Computed values

r2SCAN+rVV10 predicts that a substrate-free film of 10 cation planes cut parallel to (110) from a halite-type MgO crystal (Fm-3m) (after in-plane lattice relaxation, areas referred to the as-cut slab, bare surfaces) (remark: not checked against measurements) has a lower principal in-plane strain from the bulk's lattice (positive if tensile) of -3.03 %, a higher principal in-plane strain from the bulk's lattice (positive if tensile) of 2.64 % and an energy gained by relaxing the in-plane lattice of 26.6 meV per cation.
r2SCAN+rVV10 gives a suspended 6-cation-layer-thick membrane cut parallel to the (101) plane of polar orthorhombic HfO2 (Pmn2_1) (indexed on a 3.4 × 5.1 × 3.8 Å cell, 1×2 cell, with 1 × (O²⁻ added on the positive face and O²⁻ taken off on the negative face) per 52 Å² cell) (remark: not checked against measurements; includes the effect of the field from its faces' net charge; it may have no barrier to the lower form; rough, as the bare film leaves this phase; only metastable) a reaction energy per pair of charges placed on the surfaces, relative to the clean slab (negative if favourable) of 3.734 eV.
transition-state theory on rev-vdW-DF2//r2SCAN+rVV10 gives the reaction MoO2Cl* → MoO2* + Cl* (further dissociation; following MoO2Cl2 → MoO2Cl* + Cl*; the grafted Mo is bonded to three Cu of the surface) on Cu(111) clean surface (0.88 nm² slab cell) (remark: not checked against measurements) a log10 of k in 1/s for the activated step at a temperature of 100 °C of -2.6, a log10 of k in 1/s for the activated step at a temperature of 200 °C of 0.7, a log10 of k in 1/s for the activated step at a temperature of 300 °C of 2.9 and a log10 of k in 1/s for the activated step at a temperature of 400 °C of 4.4.
B2GP-PLYP-D3(BJ)//ωB97X-D3(BJ) gives the gas-phase dissociative ionization e⁻ + Al(vinyl)Cl2 → Al(vinyl)Cl + Cl⁺ + 2 e⁻ (remark: not checked against measurements) a thermochemical threshold at 0 K of 17.96 eV.
r2SCAN+rVV10 gives Hf(NMe2)4 adsorbed on hydroxylated anatase TiO2(001), with 4.7 terminal OH per nm² (coverage 0.78 per nm², reacted: HfC8H25N4 (with H from the surface, on O and Ti)) (remark: not checked against measurements; the real surface's reconstruction is left out; other products may be lower) a reactive adsorption energy relative to the gas-phase molecule (negative = exothermic) of -2.61 eV.
rev-vdW-DF2//r2SCAN+rVV10 predicts that hydroxylated α-Al2O3(0001) (15.3 μ-OH nm⁻²) after F-for-OH substitution at 10.2 nm⁻² (lateral cell area of 1.37 nm²) has a vacuum level shift relative to the unmodified surface, referenced to the electrostatic potential deep in the slab of 2.47 eV.
transition-state theory on optB88-vdW//r2SCAN+rVV10 (no better than guessing on published processes) gives the initial uptake of MoO2Cl2 after the inhibitor bis(dimethylamino)dimethylsilane (100 Pa; a full layer wherever it stays) on bare Mo(110) versus β-Si3N4(0001) with 6.0 OH and 6.0 NH per nm² (precursor at 10 Pa) (remark: r2SCAN+rVV10 missed its lab check on sticking probabilities; first steps on ideal surfaces, not a film's selectivity; the slab has a lower form; this approach missed its lab check on selectivity; uptake on Mo(110) is rough; uptake on hydroxylated Si3N4 may be too high) a log₁₀ of the uptake-rate ratio of Mo(110) to hydroxylated Si3N4 at 250 °C of 15.5, a log₁₀ of the uptake-rate ratio of Mo(110) to hydroxylated Si3N4 at 400 °C of 13.3 and a log₁₀ of the uptake-rate ratio of Mo(110) to hydroxylated Si3N4 at 550 °C of 11.8.
r2SCAN on r2SCAN+rVV10 geometries gives an isolated slab with 6 metal-atom layers built from bulk ferroelectric Pca21 Hf0.5Zr0.5O2 in the (100) orientation (polarization along the c axis, alternating Hf/Zr layers, coverage of 2 HF per 26 Å² on each surface) (remark: not checked against measurements; sensitive to the arrangement of H) an E_vac at the face with positive polarisation charge referenced to E_vac at the face with negative polarisation charge of -0.18 eV.
r2SCAN+rVV10 predicts that the etch step (*O)SiF3 + HCl(g) → *OH + SiClF3(g) (HCl breaking the last Si-O back bond; once the site has reacted with 2 HF) on amorphous SiO2 with an OH coverage of 4.1 nm⁻² (Si site, starting bonds (Å): F 1.56, F 1.57, F 1.57, O 1.60, cell 1.45 nm²) (remark: one patch of a glass that a learned potential made; one site of one small amorphous model; the surface is metastable, as it has a lower form) has a Si-Cl separation at the saddle point (bond formed in the reaction) of 2.59 angstrom, an O-H separation at the saddle point (bond formed in the reaction) of 1.07 angstrom, an interatomic Cl-H distance in the activated complex (bond cleaved by the reaction) of 1.75 angstrom, an interatomic Si-O distance in the activated complex (bond cleaved by the reaction) of 1.72 angstrom and a ν_imag of the transition state (lower bound) of 211 cm-1.
r2SCAN+rVV10 predicts that the reaction [C4H7O]* + HfCl4 → Cl* + [C4H7O]HfCl3* at a full inhibitor layer of butanal (bound by butanal → C4H7O* + ½ H2; 5.9 per nm²), less one molecule per cell, on clean Mo(110) surface (lateral cell area: 1.54 nm²) (remark: not checked against measurements; an inhibitor lifts off the surface, over an unknown barrier; an unconfirmed saddle; includes a rearrangement of the surface; the top may be a constrained point on the way into the layer) has an energy of the transition state with respect to the separated reactants of 0.16 eV and an E_a from the adsorbed state of 0.60 eV.
ωB97M-V//ωB97X-D3(BJ) gives gaseous V(SiH3)3 (name: tris(silyl)vanadium) a contribution of vanadium 3d atomic orbitals to the molecular orbital that loses an electron on vertical ionization of 61 %, a contribution of silicon 3p atomic orbitals to the molecular orbital that loses an electron on vertical ionization of 21 %, a contribution of hydrogen 1s atomic orbitals to the molecular orbital that loses an electron on vertical ionization of 11 %, a contribution of silicon 3s atomic orbitals to the molecular orbital that loses an electron on vertical ionization of 6 % and a r_rms of the orbital vacated on vertical ionisation of 1.7 angstrom.
one-shot HSE06 on r2SCAN+rVV10 orbitals and geometries predicts that a (111) slab in vacuum with 5 cation layers cleaved from bulk cubic ZrO2 (space group P-43m) (surface loading of 2 H2O for every 45 Å² of each face) (remark: the same calculation in r2SCAN+rVV10 missed its lab check; the film left that phase as it relaxed, and what it became depends on the search; the bare film was held to its symmetry) has a ΔE per adsorbed H2O with respect to the clean film (negative when adsorption is favored) of -1.242 eV.
DLPNO-CCSD(T)/CBS//B3LYP-D4 plus ωB97M-V/SMD solvation gives the breaking of the Si-N bond by HF2⁻(aq) in SiN_x modeled as the cluster Si(OH)3-N(SiH3)2 (with 3 extra explicit water molecules and 1 M etchant, via an associative route) (remark: this method missed its lab check; the change with temperature is unreliable; ωB97M-V's Si-N barriers are far below those from measured etch rates) a base-10 logarithm of the per-bond Eyring rate in s⁻¹ at 80 °C and an etchant concentration of 1 mol L⁻¹ of -0.2.
PBE0-D3(BJ)//ωB97X-D3(BJ) gives gaseous GeCl⁻ (triplet, anion of: chlorogermylidyne radical) (remark: the singlet is spin-contaminated, so the true gap is probably about twice this) a ΔE_elec(singlet − triplet) of 0.24 eV.
transition-state theory on optB88-vdW//r2SCAN+rVV10 predicts that the reaction [C4H12NSi]* + Hf(NMe2)4 → NMe2* + [C4H12NSi]Hf(NMe2)3* (Hf(NMe2)4 = tetrakis(dimethylamido)hafnium) at a full inhibitor layer of bis(dimethylamino)dimethylsilane (bound by SiMe2(NMe2)2 → SiC4H12N* + C2H6N*; 1.3 per nm²) on bare C54-TiSi2(001) (1.57 nm² cell, gas at 10 Pa) (remark: not checked against measurements; from a constrained structure, not a true saddle; other bonds change too; the final products' energy is unknown; the slab has a lower form; with estimated vibrations) has a log10 of the net rate per site in s⁻¹ at 150 °C, ignoring competing reactions of -40.8, a log10 of the net rate per site in s⁻¹ at 250 °C, ignoring competing reactions of -34.4 and a log10 of the net rate per site in s⁻¹ at 350 °C, ignoring competing reactions of -30.0.
LAK on r2SCAN geometries predicts that an H atom (neighbours Ga at 1.75 Å (which has 4 O), Ga at 1.78 Å (4 O); nearest O at 2.38 and 2.69 Å) at an O vacancy holding one H (charge 0; as H on metal; the missing O was bonded to 3 Ga; nearest metals Ga at 1.9 Å, Ga at 2.0 Å, Ga at 3.0 Å, Ga at 3.0 Å and Ga at 3.0 Å) in amorphous Ga2O3 (a-Ga2O3) (remark: a learned potential made the glass; this form is never the stable one in HSE06) has a s-orbital spin population in the atom's PAW sphere of 0.003 electrons.